Calculations on Ca2IrRhAl in Imm2 with r2SCAN yield a crystallographic density Dx of 6.551 g/cc, a mean nearest-neighbor separation of 2.693 angstrom and a mean interatomic distance between aluminum and its 4 nearest neighbouring atoms of 2.492 angstrom.
With PBEsol, we obtain for BeZnTeS in Cm a crystallographic density Dx of 4.724 g/cc, a mean nearest-neighbor separation of 2.264 angstrom, an a-axis lattice constant of 12.83 angstrom, a lattice constant b of 3.881 angstrom, a length of lattice vector c of 6.714 angstrom and a lattice parameter β (conventional cell) of 100.2 degrees.